Computed values

Compound & Space group & Theory & Result \\
\hline
Sc6GeS3 & P21/m & DFT (r2SCAN) & Drude plasma energy ħΩ_p 1.86 eV; √⟨v_F²⟩ 1.94 ×10⁵ m/s; λ × ρ0 29.7 ×10⁻¹⁶ Ω m²; minimum plasma frequency 1.73 eV; max. plasma freq. 1.94 eV; ρ × λ (best axis) 27.8 ×10⁻¹⁶ Ω m² \\
CsTiON & Pca21 & DFT (r2SCAN) & Ti–O nearest-neighbor distance 1.76 Å; Ti–N nearest-neighbor distance 1.94 Å; Cs–O nearest-neighbor distance 2.96 Å \\
CuMg6CoO8 & P4/mmm & r²SCAN+U & optical absorption per unit volume of a small spherical particle in water between 400 and 700 nm 5.2 μm²/μm³; optical absorption per unit volume of a small spherical particle in water between 700 and 1350 nm 9.7 μm²/μm³ \\
Hf5Zr & P-62m & DFT (r2SCAN) & bulk modulus 108 GPa \\
CaMgZn2Al & I-4m2 & DFT (r2SCAN) & E_form -0.24 eV/atom \\
Ru4RhPt4 & I4/mmm & DFT (r2SCAN) & Ru 4d electron count per atom (filled states) 7.1; centre of gravity of the occupied Ru 4d states with respect to the Fermi energy -3.30 eV; Rh 4d electron count per atom (filled states) 8.2; centre of gravity of the occupied Rh 4d states with respect to the Fermi energy -2.85 eV; Pt 5d electron count per atom (filled states) 8.8; centre of gravity of the occupied Pt 5d states with respect to the Fermi energy -4.13 eV \\
SrLaMnN4 & P21/m & DFT (r2SCAN) & pressure coefficient of the band gap dE_g/dP 1.3 meV/GPa; calculated V(dE_g/dV) -0.08 eV; calculated dE_g^dir/d ln V -0.64 eV; bulk modulus (K) 64.8 GPa \\
Ca4Pt2Cu & R-3m & DFT (r2SCAN) & optical absorption per unit volume of a small spherical particle in water between 400 and 700 nm 29 μm²/μm³; optical absorption per unit volume of a small spherical particle in water between 700 and 1350 nm 7.5 μm²/μm³ \\